Computed values

1. Sc2ZrZn (P4/mmm): r²SCAN permittivity at 633 nm (ε1) 0.98, permittivity at 633 nm (ε2) 17
2. ZrNiPtZn (F-43m): r²SCAN permittivity at 633 nm (ε1) 1.6, permittivity at 633 nm (ε2) 10
3. NiPt2 (Immm): r²SCAN permittivity at 633 nm (ε1) -18, permittivity at 633 nm (ε2) 26
4. Mg6RhZn (I4/mmm): r²SCAN permittivity at 633 nm (ε1) -14, permittivity at 633 nm (ε2) 23
5. MgZrAl2 (P4/mmm): r²SCAN permittivity at 633 nm (ε1) 7.0, permittivity at 633 nm (ε2) 24
6. LaMgAl4 (P6/mmm): r²SCAN permittivity at 633 nm (ε1) -11, permittivity at 633 nm (ε2) 25
7. NiIr5S8 (F-43m): r²SCAN permittivity at 633 nm (ε1) 7.6, permittivity at 633 nm (ε2) 7.9
8. HfRhGa2 (Cmcm): r²SCAN permittivity at 633 nm (ε1) -1.1, permittivity at 633 nm (ε2) 17
9. BaCu5Ga2 (Immm): r²SCAN permittivity at 633 nm (ε1) -17, permittivity at 633 nm (ε2) 10
10. SrPdCuSbAs (P4/nmm): r²SCAN permittivity at 633 nm (ε1) -3.2, permittivity at 633 nm (ε2) 5.9
11. MgPd6Au2 (P4_2/mnm): r²SCAN permittivity at 633 nm (ε1) -9.6, permittivity at 633 nm (ε2) 17
12. LaPd2Cu3 (Cmmm): r²SCAN permittivity at 633 nm (ε1) -5.0, permittivity at 633 nm (ε2) 24
13. Zr8C4O (P-4m2): r²SCAN permittivity at 633 nm (ε1) 1.4, permittivity at 633 nm (ε2) 13
14. SrNi2P (R-3m): r²SCAN permittivity at 633 nm (ε1) 0.37, permittivity at 633 nm (ε2) 10
15. Ag7O8(NO3) (Fmm2): r²SCAN permittivity at 633 nm (ε1) 7.6, permittivity at 633 nm (ε2) 8.1
16. Ca9Sb3N2 (P-3m1): r2SCAN+rVV10 permittivity at 633 nm (ε1) 2.8, permittivity at 633 nm (ε2) 4.3